[r2SCAN+SOC + Boltzmann transport with a constant mean free path] La2Ni5C3 (P4/mbm), r2SCAN structure (remark: not checked against measurements): transverse orbital magnetoresistance Δρ/ρ at Bλ = 100 T nm (averaged over three axes) = 3.9 %, transverse orbital magnetoresistance Δρ/ρ at Bλ = 1000 T nm (averaged over three axes) = 110 %, orbital Δρ/ρ (B ∥ I, three-axis average, Bℓ = 100 T nm) = 1.3 %, orbital Δρ/ρ (B ∥ I, three-axis average, Bℓ = 1000 T nm) = 15 %
[HSE06 + Boltzmann transport with a constant mean free path] marcasite-type cobalt diantimonide, crystal structure from r2SCAN, cell edges c, a, b in order of increasing length (remark: not checked against measurements): transverse orbital magnetoresistance Δρ/ρ at Bλ = 100 T nm (averaged over three axes) = 0.48 %, transverse orbital magnetoresistance Δρ/ρ at Bλ = 1000 T nm (averaged over three axes) = 25 %, orbital Δρ/ρ (B ∥ I, three-axis average, Bℓ = 100 T nm) = 0.16 %, orbital Δρ/ρ (B ∥ I, three-axis average, Bℓ = 1000 T nm) = 8.1 %
[r2SCAN + Boltzmann transport with a constant mean free path] ordered Mg0.625Hg0.375 (#193), structure optimized with r2SCAN (remark: not checked against measurements): transverse orbital magnetoresistance Δρ/ρ at Bλ = 100 T nm (averaged over three axes) = 6.1 %, transverse orbital magnetoresistance Δρ/ρ at Bλ = 1000 T nm (averaged over three axes) = 98 %, orbital Δρ/ρ (B ∥ I, three-axis average, Bℓ = 100 T nm) = 3.2 %, orbital Δρ/ρ (B ∥ I, three-axis average, Bℓ = 1000 T nm) = 33 %
[HSE06 + Boltzmann transport with a constant mean free path] LaRuGe (#129), structure optimized with r2SCAN (remark: not checked against measurements): transverse orbital magnetoresistance Δρ/ρ at Bλ = 100 T nm (averaged over three axes) = 1.0 %, transverse orbital magnetoresistance Δρ/ρ at Bλ = 1000 T nm (averaged over three axes) = 27 %, orbital Δρ/ρ (B ∥ I, three-axis average, Bℓ = 100 T nm) = 0.82 %, orbital Δρ/ρ (B ∥ I, three-axis average, Bℓ = 1000 T nm) = 15 %
[HSE06 + Boltzmann transport with a constant mean free path] Pt5CdP (#123), structure optimized with r2SCAN (remark: not checked against measurements): transverse orbital magnetoresistance Δρ/ρ at Bλ = 100 T nm (averaged over three axes) = 1.6 %, transverse orbital magnetoresistance Δρ/ρ at Bλ = 1000 T nm (averaged over three axes) = 34 %, orbital Δρ/ρ (B ∥ I, three-axis average, Bℓ = 100 T nm) = 0.58 %, orbital Δρ/ρ (B ∥ I, three-axis average, Bℓ = 1000 T nm) = 13 %
[r2SCAN+SOC + Boltzmann transport with a constant mean free path] KAu4In2 (#140), structure optimized with r2SCAN (remark: not checked against measurements): transverse orbital magnetoresistance Δρ/ρ at Bλ = 100 T nm (averaged over three axes) = 6.8 %, transverse orbital magnetoresistance Δρ/ρ at Bλ = 1000 T nm (averaged over three axes) = 110 %, orbital Δρ/ρ (B ∥ I, three-axis average, Bℓ = 100 T nm) = 3.6 %, orbital Δρ/ρ (B ∥ I, three-axis average, Bℓ = 1000 T nm) = 43 %
[LAK + Boltzmann transport with a constant mean free path] IrTe2 (C2), r2SCAN structure, axes b < a < c (remark: not checked against measurements; without dispersion, so weakly bound layers or chains may lie too far apart): transverse orbital magnetoresistance Δρ/ρ at Bλ = 100 T nm (averaged over three axes) = 3.9 %, transverse orbital magnetoresistance Δρ/ρ at Bλ = 1000 T nm (averaged over three axes) = 150 %, orbital Δρ/ρ (B ∥ I, three-axis average, Bℓ = 100 T nm) = 2.4 %, orbital Δρ/ρ (B ∥ I, three-axis average, Bℓ = 1000 T nm) = 38 %
[r2SCAN + Boltzmann transport with a constant mean free path] Ir2ZnB2 (I4/mmm), r2SCAN structure (remark: not checked against measurements): transverse orbital magnetoresistance Δρ/ρ at Bλ = 100 T nm (averaged over three axes) = 3.4 %, transverse orbital magnetoresistance Δρ/ρ at Bλ = 1000 T nm (averaged over three axes) = 97 %, orbital Δρ/ρ (B ∥ I, three-axis average, Bℓ = 100 T nm) = 1.5 %, orbital Δρ/ρ (B ∥ I, three-axis average, Bℓ = 1000 T nm) = 18 %
[PBEsol + Boltzmann transport with a constant mean free path] SrPtIn (#62), DFT-r2SCAN optimised structure, b0 < a0 < c0 (remark: not checked against measurements): transverse orbital magnetoresistance Δρ/ρ at Bλ = 100 T nm (averaged over three axes) = 2.8 %, transverse orbital magnetoresistance Δρ/ρ at Bλ = 1000 T nm (averaged over three axes) = 64 %, orbital Δρ/ρ (B ∥ I, three-axis average, Bℓ = 100 T nm) = 1.5 %, orbital Δρ/ρ (B ∥ I, three-axis average, Bℓ = 1000 T nm) = 25 %
[HSE06 + Boltzmann transport with a constant mean free path] Sc9Ni5Ge8 (#71), r2SCAN-relaxed structure, a < b < c (remark: not checked against measurements): transverse orbital magnetoresistance Δρ/ρ at Bλ = 100 T nm (averaged over three axes) = 2.9 %, transverse orbital magnetoresistance Δρ/ρ at Bλ = 1000 T nm (averaged over three axes) = 75 %, orbital Δρ/ρ (B ∥ I, three-axis average, Bℓ = 100 T nm) = 1.2 %, orbital Δρ/ρ (B ∥ I, three-axis average, Bℓ = 1000 T nm) = 24 %
[r2SCAN+SOC + Boltzmann transport with a constant mean free path] PdSn3 (#64), r²SCAN geometry, b < c < a setting (remark: not checked against measurements): transverse orbital magnetoresistance Δρ/ρ at Bλ = 100 T nm (averaged over three axes) = 4.9 %, transverse orbital magnetoresistance Δρ/ρ at Bλ = 1000 T nm (averaged over three axes) = 90 %, orbital Δρ/ρ (B ∥ I, three-axis average, Bℓ = 100 T nm) = 2.3 %, orbital Δρ/ρ (B ∥ I, three-axis average, Bℓ = 1000 T nm) = 29 %
[HSE06 + Boltzmann transport with a constant mean free path] Li2PdGa (#216), structure optimized with r2SCAN (remark: not checked against measurements): transverse orbital magnetoresistance Δρ/ρ at Bλ = 100 T nm (averaged over three axes) = 0.40 %, transverse orbital magnetoresistance Δρ/ρ at Bλ = 1000 T nm (averaged over three axes) = 17 %, orbital Δρ/ρ (B ∥ I, three-axis average, Bℓ = 100 T nm) = 0.17 %, orbital Δρ/ρ (B ∥ I, three-axis average, Bℓ = 1000 T nm) = 5.9 %
[r2SCAN + Boltzmann transport with a constant mean free path] titanium monoboride (TiB) (#62), r²SCAN geometry, b < c < a setting (remark: not checked against measurements): transverse orbital magnetoresistance Δρ/ρ at Bλ = 100 T nm (averaged over three axes) = 0.35 %, transverse orbital magnetoresistance Δρ/ρ at Bλ = 1000 T nm (averaged over three axes) = 18 %, orbital Δρ/ρ (B ∥ I, three-axis average, Bℓ = 100 T nm) = 0.12 %, orbital Δρ/ρ (B ∥ I, three-axis average, Bℓ = 1000 T nm) = 5.7 %
[r2SCAN + Boltzmann transport with a constant mean free path] La3Ni4Ga2 (#12), r²SCAN geometry, b < c < a setting (remark: not checked against measurements): transverse orbital magnetoresistance Δρ/ρ at Bλ = 100 T nm (averaged over three axes) = 3.0 %, transverse orbital magnetoresistance Δρ/ρ at Bλ = 1000 T nm (averaged over three axes) = 71 %, orbital Δρ/ρ (B ∥ I, three-axis average, Bℓ = 100 T nm) = 1.6 %, orbital Δρ/ρ (B ∥ I, three-axis average, Bℓ = 1000 T nm) = 30 %
[PBEsol + Boltzmann transport with a constant mean free path] Na2CdPb (F-43m), r2SCAN structure (remark: not checked against measurements): transverse orbital magnetoresistance Δρ/ρ at Bλ = 100 T nm (averaged over three axes) = 3.8 %, transverse orbital magnetoresistance Δρ/ρ at Bλ = 1000 T nm (averaged over three axes) = 120 %, orbital Δρ/ρ (B ∥ I, three-axis average, Bℓ = 100 T nm) = 3.9 %, orbital Δρ/ρ (B ∥ I, three-axis average, Bℓ = 1000 T nm) = 70 %
[PBEsol + Boltzmann transport with a constant mean free path] Hf2Be17 (#166), structure optimized with r2SCAN (remark: not checked against measurements): transverse orbital magnetoresistance Δρ/ρ at Bλ = 100 T nm (averaged over three axes) = 3.2 %, transverse orbital magnetoresistance Δρ/ρ at Bλ = 1000 T nm (averaged over three axes) = 64 %, orbital Δρ/ρ (B ∥ I, three-axis average, Bℓ = 100 T nm) = 1.8 %, orbital Δρ/ρ (B ∥ I, three-axis average, Bℓ = 1000 T nm) = 29 %
[r2SCAN + Boltzmann transport with a constant mean free path] Hf2GaSb3 (#115), structure optimized with r2SCAN (remark: not checked against measurements): transverse orbital magnetoresistance Δρ/ρ at Bλ = 100 T nm (averaged over three axes) = 1.0 %, transverse orbital magnetoresistance Δρ/ρ at Bλ = 1000 T nm (averaged over three axes) = 48 %, orbital Δρ/ρ (B ∥ I, three-axis average, Bℓ = 100 T nm) = 0.34 %, orbital Δρ/ρ (B ∥ I, three-axis average, Bℓ = 1000 T nm) = 13 %
[r2SCAN + Boltzmann transport with a constant mean free path] Ca2In (#62), DFT-r2SCAN optimised structure, b0 < a0 < c0 (remark: not checked against measurements): transverse orbital magnetoresistance Δρ/ρ at Bλ = 100 T nm (averaged over three axes) = 3.5 %, transverse orbital magnetoresistance Δρ/ρ at Bλ = 1000 T nm (averaged over three axes) = 96 %, orbital Δρ/ρ (B ∥ I, three-axis average, Bℓ = 100 T nm) = 1.5 %, orbital Δρ/ρ (B ∥ I, three-axis average, Bℓ = 1000 T nm) = 26 %
[HSE06 + Boltzmann transport with a constant mean free path] PbNb3S6 (#193), structure optimized with r2SCAN (remark: not checked against measurements): transverse orbital magnetoresistance Δρ/ρ at Bλ = 100 T nm (averaged over three axes) = 0.98 %, transverse orbital magnetoresistance Δρ/ρ at Bλ = 1000 T nm (averaged over three axes) = 31 %, orbital Δρ/ρ (B ∥ I, three-axis average, Bℓ = 100 T nm) = 0.14 %, orbital Δρ/ρ (B ∥ I, three-axis average, Bℓ = 1000 T nm) = 0.68 %
[LAK + Boltzmann transport with a constant mean free path] LaNi2Sn2 (I4/mmm), r2SCAN structure (remark: not checked against measurements): transverse orbital magnetoresistance Δρ/ρ at Bλ = 100 T nm (averaged over three axes) = 0.95 %, transverse orbital magnetoresistance Δρ/ρ at Bλ = 1000 T nm (averaged over three axes) = 21 %, orbital Δρ/ρ (B ∥ I, three-axis average, Bℓ = 100 T nm) = 0.36 %, orbital Δρ/ρ (B ∥ I, three-axis average, Bℓ = 1000 T nm) = 8.6 %
[r2SCAN+SOC + Boltzmann transport with a constant mean free path] TiOsSi (#46), crystal structure from r2SCAN, cell edges c, a, b in order of increasing length (remark: not checked against measurements): transverse orbital magnetoresistance Δρ/ρ at Bλ = 100 T nm (averaged over three axes) = 2.0 %, transverse orbital magnetoresistance Δρ/ρ at Bλ = 1000 T nm (averaged over three axes) = 49 %, orbital Δρ/ρ (B ∥ I, three-axis average, Bℓ = 100 T nm) = 0.62 %, orbital Δρ/ρ (B ∥ I, three-axis average, Bℓ = 1000 T nm) = 13 %
[PBEsol + Boltzmann transport with a constant mean free path] RbAgF3 (#140), structure optimized with r2SCAN (remark: not checked against measurements): transverse orbital magnetoresistance Δρ/ρ at Bλ = 100 T nm (averaged over three axes) = 1.3 %, transverse orbital magnetoresistance Δρ/ρ at Bλ = 1000 T nm (averaged over three axes) = 39 %, orbital Δρ/ρ (B ∥ I, three-axis average, Bℓ = 100 T nm) = 0.68 %, orbital Δρ/ρ (B ∥ I, three-axis average, Bℓ = 1000 T nm) = 14 %
[PBEsol + Boltzmann transport with a constant mean free path] Y2Ni2In (Cmmm), r2SCAN structure, axes c < a < b (remark: not checked against measurements): transverse orbital magnetoresistance Δρ/ρ at Bλ = 100 T nm (averaged over three axes) = 1.9 %, transverse orbital magnetoresistance Δρ/ρ at Bλ = 1000 T nm (averaged over three axes) = 50 %, orbital Δρ/ρ (B ∥ I, three-axis average, Bℓ = 100 T nm) = 0.79 %, orbital Δρ/ρ (B ∥ I, three-axis average, Bℓ = 1000 T nm) = 16 %
[r2SCAN+SOC + Boltzmann transport with a constant mean free path] La3MgBi5 (P63/mcm), r2SCAN structure (remark: not checked against measurements; without dispersion, so weakly bound layers or chains may lie too far apart): transverse orbital magnetoresistance Δρ/ρ at Bλ = 100 T nm (averaged over three axes) = 6.3 %, transverse orbital magnetoresistance Δρ/ρ at Bλ = 1000 T nm (averaged over three axes) = 150 %, orbital Δρ/ρ (B ∥ I, three-axis average, Bℓ = 100 T nm) = 2.8 %, orbital Δρ/ρ (B ∥ I, three-axis average, Bℓ = 1000 T nm) = 30 %